Computed values

CAM-B3LYP predicts that Fr2TeCl6 (Fm-3m) (+1.6% biaxial strain in the (110) plane) has a strong optical absorption onset E_onset at 10 μm⁻¹ of 6.350 eV, a reflectance (589 nm) of 7.487 %, an index of refraction at 589 nm of 1.753, a k at 589 nm of 0.000, an index of refraction at 193 nm of 2.689 and a k at 193 nm of 0.279.
LDA predicts that LaMnAl6 (P4/mmm) has an average volume per atom of 18.4 Å³ per atom.
PBEsol gives NaAlGeSe4 (I-4) an average electron effective mass of 0.55 m₀.
r2SCAN+rVV10 gives MgPb3S2Se2 (R-3m) an orientationally averaged effective hole mass (harmonic average) of 0.212 m₀.